Calculated properties

With HSE06 on r2SCAN geometries, we obtain for an H atom (neighbours In at 1.75 Å (which has 5 O); nearest O at 2.59 and 2.74 Å) at interstitial H (charge -1; as H on metal; nearest metals In at 1.7 Å, Ga at 2.7 Å, Zn at 3.0 Å, Zn at 3.3 Å and Ga at 3.5 Å) in amorphous InGaZnO4 of low density (5.24 g/cm³) (remark: such values missed their lab check, which had only other elements; a learned potential made the glass; usually not the lowest form at this charge) a ²H quadrupolar coupling constant (C_Q) of 0.057 MHz and an EFG tensor asymmetry of 0.06.